## La₂RuIr₃ (P6₃/mmc)
r2SCAN meta-GGA results
⟨V_Bader⟩(La): 18.8 Å³
⟨V_Bader⟩(Ru): 17.3 Å³
⟨V_Bader⟩(Ir): 19.7 Å³

## BaLa₄Ag₅ (P4/mmm)
r2SCAN meta-GGA results
optical reflectivity R at 450 nm: 43 %
optical reflectivity R at 550 nm: 53 %
optical reflectivity R at 633 nm: 46 %
optical reflectivity R at 650 nm: 47 %

## Tl2PdSe2 (Pbam)
r2SCAN+rVV10 results
ΔE_f: -0.43 eV per atom

## Pd₅Ag₄Au (P4/mmm)
r2SCAN meta-GGA results
average volume per atom: 16.0 A^3/atom